First-principles data

Compound	Symmetry	Case	Method	Remark	Result
reactant complex of the gas-phase ligand exchange WH2Cp2 + AlCl3 → WHCp2Cl + AlHCl2	-	calculated as a singlet	PBE0-D3(BJ)//ωB97X-D3(BJ)	not checked against measurements	ΔH(298 K) relative to separated reactants -155.7 kJ/mol
monoclinic hafnium oxide	-	nitrogen in an interstitial position (Nᵢ), in the lowest-energy configuration along its migration path	DFT-r2SCAN	not checked against measurements	V_rel (q = +3, E_F = VBM) 6.7 Å3; trace of the relaxation volume tensor for q = +3, E_F at the CBM 9.3 Å3
V_O + H near the interface of a-Al₂O₃ on a-InGaZnO₄	-	z = 0.4 Å into amorphous Al₂O₃, with z = 0 at interface 2	TASK	one site in one model; the passivant doesn't stay bonded at the defect; includes a wider rearrangement of the stack; an unsure charge correction; the same calculation in HSE06 missed its lab check	trap energy E_T − E_V for the +3/+1 transition, with respect to the a-InGaZnO₄ valence band 2.36 eV
crystalline InGaZnO₄ (R3m) at a substitutional Ge doping level of 1.4×10²¹/cm³ (Zn-site fraction 11.1%)	-	layered Ga/Zn ordering, periodically repeated neutral impurities, r2SCAN lattice of the pure host crystal, spin-orbit coupling not included	DFT-r2SCAN	not checked against measurements	relative band velocity at E_F (doped/undoped, with the dopant-array band-folding correction) 1.05; fraction of spectral weight remaining in the unfolded band at the Fermi surface (FS) 93 %; site-projected band weight on Ge (Fermi surface) 2.8 %; pre-doping band weight on the replaced atom at E_F 1.1 %
gaseous Fe(CO)3⁻	-	doublet, anion of: tricarbonyliron	B2GP-PLYP-D3(BJ)//ωB97X-D3(BJ)	a ground state's spin is unsure; spin-contaminated	change in electronic energy from doublet to quartet -0.21 eV
the reaction CHCHO* → C2H2* + O* on Cu(111)	-	-	RPBE//rev-vdW-DF2	not checked against measurements	reaction energy with each species adsorbed separately 0.78 eV
OH⁻-induced Si–Si cleavage of Si(OH)₃-SiH₃ in water (cluster model for Si)	-	3 extra explicit H2O, [etchant] = 1 M, associative pathway	r²SCAN-D4/SMD//B3LYP-D4	this method missed its lab check	free energy of activation ΔG_act (25 °C, max. rise from reactants or any prior minimum) 49.3 kJ/mol; base-10 logarithm of the per-bond Eyring rate in s⁻¹ at 25 °C and an etchant concentration of 1 mol L⁻¹ 4.1
p(2×2) asymmetric-dimer reconstruction of clean Ge(100)	-	C atom (bonded to 2 O and C) of intact adsorbed acetic acid, surface concentration Γ = 0.78 nm⁻²	r²SCAN on r²SCAN+rVV10 geometries	less sure, as electrons probably drifted into a level that the hole pulls down	net Bader charge of the core-ionized carbon atom, core-hole charge included 0.38 e; ΔN_Bader of the adsorbate (core-hole state minus ground state, overestimates charge transfer) 0.72
amorphous ZrO₂ network	-	one Kr atom, diffusion bottleneck of a single cell, in an Zr5O5 ring, centered 1.68 Å from the closest atom of the guest-free glass, closest contact d(Kr–O) = 2.55 Å	r²SCAN+rVV10	a learned potential made the glass; bonds of the glass change; a lower path may be missing	jump length across the barrier 3.2 angstrom; maximum displacement of any glass atom between the initial and final states of the hop 1.2 angstrom; hopping barrier for that one jump from its shallower minimum, using coarser settings 0.62 eV; diffusion barrier of that individual hop from its more stable site, with coarser settings 2.56 eV
tetragonal P42/nmc ZrO₂ with Y and Nb substituting 6.25% and 6.25% of the cations, respectively	-	no applied stress, one SQS realization with cell contents Zr₂₈Y₂Nb₂O₆₄	r²SCAN+rVV10	-	effective coordination number of Y 7.7; mean bond length of yttrium atoms 2.308 angstrom; effective coordination number of Zr 6.7; mean bond length of zirconium atoms 2.154 angstrom; effective coordination number of Nb 4.3; mean bond length of niobium atoms 1.926 angstrom
V_O in a-In-Ga-Zn-O (In:Ga:Zn = 3:2:1)	-	-	DD-PBE0	a learned potential made the glass; not checked against measurements; some of its traps are shallow in r2SCAN, and may ionise in a larger cell	spread (1σ) of the +2/0 defect transition level over sites 0.30 eV; σ[ε(+2/0)] over sites, any downhill hops included for each charge state 0.29 eV; standard deviation across sites of the ε(+2/0) level, with the +2 and 0 states at the same site 0.28 eV
β-Ga₂O₃(010) slab with a fluorinated surface holding 11.6 F per nm²	-	reaction Ga(C2H5)* + F* + Zn(C2H5)2(g) → Ga(C2H5)2* + ZnF(C2H5)(g) at a top Ga atom (originally bonded to 3 F and 2 O), 1.37 nm² supercell	RPBE//r²SCAN+rVV10	not checked against measurements; a state may be metastable; the surface is metastable, as it has a lower form	energy of reaction for ligand uptake 0.36 eV
α-cristobalite SiO₂(101) surface with 4.9 single silanol groups per nm²	-	band of the O-H stretch of weakly hydrogen-bonded OH bonded to Si (the lower in wavenumber of 2 such; one mode per cell) at the reacting site before the step Hf-O-H* + ZrCl4 → Hf-O-ZrCl3* + HCl (earlier: HfCl4 binds at O-H and loses Cl as HCl, then H2O replaces the grafted group's Cl with OH, releasing HCl (three times)), 1.6 nm² surface cell	rev-vdW-DF2	-	mean length of the bonds involved in the stretch 0.981 angstrom
SiHMe3 adsorbed on Mo(110), with half a layer of O in threefold hollows (2×1)	-	coverage 0.89 per nm², intact	vdW-DF2	at best metastable, as a reacted form is lower in r2SCAN+rVV10	shortest bond from adsorbate H to surface Mo 2.09 angstrom
β-silicon nitride	-	vacancy on the silicon sublattice (V_Si), charge -2, on the N site with 3 Si at 1.73 Å, atom: N with 1 N at 1.52 Å and 2 Si at 1.72 to 1.77 Å, part of the defect	PBEsol ΔSCF on r²SCAN geometries	such values missed their lab check	N 1s core-level binding energy shift relative to the average over N sites in the perfect crystal 0.16 eV
H monomer on the bare TiN(111) surface with Ti termination	-	-	transition-state theory on RPBE with rev-vdW-DF2's prefactor	the same calculation in r2SCAN+rVV10 missed its lab check on barriers; the program warned about an electronic state; the slab's magnetism may be an artefact	adatom hop rate per path along the easy diffusion direction at 25 °C 2.6e+07 s⁻¹; adatom hop rate per path along the easy diffusion direction at 100 °C 3.9e+08 s⁻¹; adatom hop rate per path along the easy diffusion direction at 250 °C 8.6e+09 s⁻¹; adatom hop rate per path along the easy diffusion direction at 400 °C 4.9e+10 s⁻¹
gaseous MoO(NMe2)4	-	-	PBE0-D3(BJ)	-	dipole moment 2.83 D; highest occupied molecular orbital (HOMO) energy -5.59 eV; calculated E_gap (HOMO-LUMO) 3.91 eV; ZPVE 869.8 kJ/mol; standard molar entropy S°_m(298 K) 619 J/(mol K); harmonic wavenumber of the most intense infrared absorption 2971 cm-1
LuNiSn	Pnma	r2SCAN structure, axes b < a < c	PBEsol + Boltzmann transport with a constant mean free path	the same calculation in r2SCAN missed its lab check	Hall carrier density at 295 K from the absolute value of the average Hall coefficient 2.96 ×10²² cm⁻³; Hall mobility at 295 K divided by the mean free path in nm 1.23 cm2/V·s
H-covered Si(110) surface, apart from the reacting sites	-	reaction SiH3CH3(g) → SiH3* + CH3* (dissociative adsorption) at two bonded surface atoms (bare Si and bare Si), 1.25 nm² supercell	transition-state theory on r²SCAN+rVV10	this method missed its lab check on barriers	log10 of the surface reaction rate constant in s⁻¹, starting from the adsorbed state, at 800 °C 6.3; log10 of the surface reaction rate constant in s⁻¹, starting from the adsorbed state, at 1000 °C 7.3
gaseous Re(OH)⁺	-	sextet, cation of: hydroxorhenium	ωB97X-D3(BJ)	-	ZPE 0.327 eV
hexagonal zirconium	P6₃/mmc, #194	nitrogen diffusing interstitially, rate-limiting transition state for 3D diffusion, N adjacent to 4 Zr	DFT-r2SCAN	-	minimum N-Zr distance 2.03 angstrom; distance from N to the nearest ideal Zr lattice site 1.82 angstrom; nitrogen hopping distance 2.27 angstrom
amorphous In-Ga-Zn oxide (In:Ga:Zn = 2:3:1)	-	24 In atoms, defect-free, quenched sample 1	HSE06 on r²SCAN geometries	such values missed their lab check, which had only other elements; a learned potential made the glass	overall mean magnitude of the ¹¹⁵In NMR quadrupolar coupling C_Q 212 MHz; average absolute nuclear quadrupole coupling constant (C_Q) of ¹¹⁵In for the 11 sites with 5-fold oxygen coordination 208 MHz; average absolute nuclear quadrupole coupling constant (C_Q) of ¹¹⁵In for the 12 sites with 6-fold oxygen coordination 216 MHz
gaseous HfCpF2⁻	-	singlet, anion of: (cyclopentadienyl)difluorohafnium	r²SCAN-D4//ωB97X-D3(BJ)	-	singlet–triplet splitting ΔE_ST (triplet minus singlet, no ZPE) 0.37 eV
the reaction Rh(CH2CHCH2)* → Rh* + CH2CHCH2* on Al/Rh-terminated RhAl(110)	-	-	r²SCAN+rVV10//rev-vdW-DF2	this method puts whole depositions too far uphill	reaction energy with each species adsorbed separately 0.32 eV